| Crystal | Space group | Case | Theory | Remark | Formation energy [eV] |
|---|---|---|---|---|---|
| CsLi2YBr6 | P1 | neutral Br vacancy (site 6 of 6), 30-atom cell, from the pure elements | LDA | doubtful: it includes the strain energy of another functional's geometry | 4.74 |
| WPd12Sn3 | No. 123 | neutral W_{Sn} (site 2 of 2), 32-atom cell, from the pure elements | PBEsol | - | 2.88 |
| ordered Hg0.2Zn0.8Se0.4Te0.6 | No. 8 | neutral H_{i}, 30-atom cell, from the pure elements | r2SCAN+rVV10 | - | 1.55 |
| LiTiNO | No. 59 | neutral V_{Li}, 32-atom cell, from the pure elements | MS-PBEl | doubtful: it includes the strain energy of another functional's geometry | 3.76 |
| TiTa | P4/mmm | neutral Ti-on-Ta antisite (8-fold site), 32-atom cell, Ti-rich | MACE-MPA-0 (machine-learned potential) | - | 0.22 |
| LaY14Zr | No. 123 | neutral La_{Y} (site 3 of 5), 32-atom cell, from the pure elements | PET-OMat-S (machine-learned potential) | - | 0.01 |
| La2PtAuZn4 | No. 38 | neutral V_{Au}, 32-atom cell, from the pure elements | HSE06 | doubtful: it includes the strain energy of another functional's geometry | 1.58 |
| Si7C2Ge5 | C2 | neutral C vacancy, 56-atom cell, from the pure elements | r2SCAN | - | 2.31 |
| RbMgIrCl6 | No. 149 | neutral F_{i}, 27-atom cell, from the pure elements | HSE06 | doubtful: it includes the strain energy of another functional's geometry | -0.70 |
| SrCaGaSi | Amm2 | neutral Sr vacancy, 28-atom cell, from the pure elements | N12 | doubtful: it includes the strain energy of another functional's geometry | 2.80 |
| Ta5W5Mo2 | No. 12 | neutral V_{Ta} (next to 2 Mo, 6 Ta and 6 W), 36-atom cell, from the pure elements | r2SCAN-L | doubtful: it includes the strain energy of another functional's geometry | 4.04 |
| Ag6TeO8 | No. 148 | neutral Ag_{i}, 30-atom cell, from the pure elements | PBEsol | - | 1.06 |
| YMnSi | No. 62 | neutral V_{Mn}, 24-atom cell, from the pure elements | r2SCAN | - | 1.27 |
| La2IrRh3Ga4 | P-4m2 | neutral N interstitial, 30-atom cell, from the pure elements | r2SCAN | - | 0.09 |
| Ga2AlN3 | P-4m2 | neutral N vacancy (site 2 of 3), 48-atom cell, from the pure elements | r2SCAN+D4 | doubtful: it includes the strain energy of another functional's geometry | 5.25 |
| CrPO5 | Cc | neutral O vacancy (site 1 of 5), 28-atom cell, from the pure elements | r2SCAN | doubtful | 2.97 |
| ordered In0.75Ga0.25Te0.75S0.25 | No. 8 | neutral Ga_{S}, 32-atom cell, from the pure elements | HSE06 | doubtful: it includes the strain energy of another functional's geometry | 1.78 |
| Cd5Hg2Se7 | P1 | neutral Hg interstitial, 28-atom cell, from the pure elements | LDA | doubtful: it includes the strain energy of another functional's geometry | 1.44 |
| K2HgSnSe4 | No. 121 | neutral V_{K}, 32-atom cell, from the pure elements | LDA | doubtful: it includes the strain energy of another functional's geometry | 3.30 |
| vanadium monoboride (VB) | No. 62 | neutral N_{i}, 32-atom cell, V-rich | PET-OMat-S (machine-learned potential) | - | 1.94 |
| ordered Sc0.75In0.125Al0.125N | No. 111 | neutral V_{Sc} (site 3 of 3), 32-atom cell, from the pure elements | LAK | doubtful: it includes the strain energy of another functional's geometry | 10.88 |
| Sc4In2AlN7 | No. 44 | neutral Al_{In} (site 1 of 2), 28-atom cell, from the pure elements | optB88-vdW | doubtful: it includes the strain energy of another functional's geometry | -3.34 |
| Sc8Te | No. 189 | neutral V_{Sc} (13-fold site), 27-atom cell, Te-rich | r2SCAN+SOC | doubtful: it includes the strain energy of another functional's geometry | 2.16 |
| Pb5SnS3Se3 | No. 6 | neutral Sn_{Se} (site 3 of 3), 24-atom cell, from the pure elements | PET-OMAD-S (machine-learned potential) | - | 2.16 |
| TiTaC | No. 160 | neutral V_{C} (site 1 of 2), 24-atom cell, from the pure elements | PBEsol | - | 2.63 |
| Cd5ZnS2Se4 | Cm | neutral Cd vacancy (site 3 of 5), 36-atom cell, from the pure elements | r2SCAN | - | 4.04 |
| Ni2CuAl5 | No. 160 | neutral V_{Al} (site 2 of 5), 32-atom cell, from the pure elements | PBEsol | - | 0.88 |
| MgCu2SnSe4 | No. 121 | neutral V_{Se}, 32-atom cell, from the pure elements | PBEsol | - | 1.54 |
| TiCoAgAl | No. 99 | neutral Al_{Ag}, 32-atom cell, from the pure elements | AM05 | doubtful: it includes the strain energy of another functional's geometry | -0.14 |
| Cd4Zn3Te7 | Imm2 | neutral Zn vacancy (site 3 of 3), 28-atom cell, from the pure elements | SevenNet-l3i5 (machine-learned potential) | - | 1.66 |
| Pt3SSe2Te3 | No. 8 | neutral V_{Se} (site 2 of 2), 27-atom cell, from the pure elements | LDA | doubtful: it includes the strain energy of another functional's geometry | 2.25 |
| Ca2MgCu2 | No. 164 | neutral H_{i}, 30-atom cell, from the pure elements | LDA | doubtful: it includes the strain energy of another functional's geometry | -0.74 |